First-principles data

| Compound | Case | Method | Remark | Result |
|---|---|---|---|---|
| sp²-bonded amorphous BN | reaction B-N + H2 → B-H + H-N of one molecule with one B-N bond, attack at the B of one BN3 unit, 1.46 Å bond taken as typical, leaving N shared by 3 B at 119° and 129° to this bond | transition-state theory on r2SCAN+rVV10 | not checked against measurements; the glass is a bond-switching model; may be several orders of magnitude too high; the attacked bond doesn't fully break; no tunnelling or back reaction | log₁₀ k (k in s⁻¹, from the reactant complex, 25 °C) -25.8; log₁₀ k_eff (effective rate per bond in s⁻¹, equilibrium with 1 bar gas, 25 °C) -26.9 |
| H migration toward the interior of NiAl at its Al/Ni-terminated (110) facet | θ_H = 1.4 atoms/nm², lowest subsurface minimum ≤ 2.15 Å deep → lowest minimum 2.15–4.3 Å deep, tunneling excluded | r2SCAN+rVV10 + harmonic transition-state theory on rescaled rev-vdW-DF2 geometries and vibrations | not checked against measurements | log₁₀(k/s⁻¹) at 200 °C 6.0; log₁₀(k/s⁻¹) at 300 °C 7.2; log₁₀(k/s⁻¹) at 400 °C 8.1 |